Computed values

- BiVO₄ (P4/nbm): r²SCAN net spin moment 0.0 μ_B/atom